{"compound": "CmTiO3Cl", "space_group": "C2/m", "method": "r2SCAN", "ΔE to next VB (same spin) [eV]": 0.04}
{"compound": "BaSc2S4", "space_group": "Pnma", "method": "r2SCAN", "number of 5p electrons per barium atom in filled states": 6.0, "VBM-referenced center of mass of the occupied Ba 5p partial DOS [eV]": -12.03, "number of 3d electrons per scandium atom in filled states": 1.6, "number of 3p electrons per sulfur atom in filled states": 5.0, "VBM-referenced center of mass of the occupied S 3p partial DOS [eV]": -1.99}
{"compound": "LaYS2F2", "space_group": "P4mm", "method": "r2SCAN shifted to the HSE06 gap", "RI (long-wavelength limit)": 2.30, "high-frequency dielectric constant ε_∞": 5.29, "n(589 nm)": 2.41, "long-wavelength Δn": 0.160, "optical birefringence at 589 nm": 0.208, "direct-transition absorption onset at α = 1 × 10⁴ cm⁻¹ [eV]": 2.77}
{"compound": "K3CmO3", "space_group": "Imma", "method": "r2SCAN", "mean atoms-in-molecules (AIM) charge on K [e]": 0.79, "mean net atomic charge of curium from Bader analysis [e]": 1.89, "mean atoms-in-molecules (AIM) charge on O [e]": -1.42}
{"compound": "Ba3FeSb2O6", "space_group": "C2/m", "method": "r2SCAN+U", "normalized volume derivative of the magnetic moment, (V/M)(dM/dV)": 0.71, "bulk modulus B [GPa]": 76.7}
{"compound": "Na2CdOTe", "space_group": "P4/mmm", "method": "HSE06", "calculated minimum direct energy gap [eV]": 0.53, "calculated band gap including spin-orbit coupling [eV]": 0.43, "calculated E_g^dir (with SOC) [eV]": 0.49}
{"compound": "C3H4KN3O4", "space_group": "C2/m", "method": "r2SCAN+rVV10", "dE_g/dP [meV/GPa]": -37.9, "calculated volumetric deformation potential of the energy gap [eV]": 0.96, "calculated dE_g^dir/d ln V [eV]": 0.93, "bulk modulus B [GPa]": 25.5}
{"compound": "Ca(VO)2(PO4)2·4H2O", "space_group": "P1", "method": "r2SCAN+U", "C24 [GPa]": 0.8, "C25 [GPa]": 2.2, "C26 [GPa]": -0.5, "C34 [GPa]": -2.8, "C35 [GPa]": -3.3, "C36 [GPa]": 1.2}
{"compound": "YScNiRu", "space_group": "P4mm", "system": "99Ru Mössbauer spectrum", "method": "r2SCAN", "Ru IS vs. Ru metal [mm/s]": -0.10, "quadrupole coupling eQV_zz at the Ru site [mm/s]": 0.20, "V_zz at the Ru nucleus [×10²¹ V/m²]": 2.55, "electric field gradient asymmetry η at the ruthenium nucleus": 0.00}
{"compound": "Fr2YbI4", "space_group": "I4/mmm", "method": "HSE06", "calculated minimum direct energy gap [eV]": 3.04, "calculated band gap including spin-orbit coupling [eV]": 2.43, "calculated E_g^dir (with SOC) [eV]": 2.43}
{"compound": "V3W4Cr", "space_group": "P4/mmm", "method": "r2SCAN", "bare plasma frequency ω_pl [eV]": 6.50, "v_F,rms [×10⁵ m/s]": 6.71, "product of resistivity and mean free path [×10⁻¹⁶ Ω m²]": 8.65, "lowest plasma frequency ω_p [eV]": 5.66, "max. plasma freq. [eV]": 6.88, "product of bulk resistivity and mean free path (ρ_0λ) along the optimal axis [×10⁻¹⁶ Ω m²]": 7.70}
{"compound": "Ba2Sr6Mg", "space_group": "P-6m2", "method": "r2SCAN", "bare plasma frequency ω_pl [eV]": 1.47, "v_F,rms [×10⁵ m/s]": 2.84, "product of resistivity and mean free path [×10⁻¹⁶ Ω m²]": 77.8, "lowest plasma frequency ω_p [eV]": 0.23, "max. plasma freq. [eV]": 1.79, "product of bulk resistivity and mean free path (ρ_0λ) along the optimal axis [×10⁻¹⁶ Ω m²]": 52.9}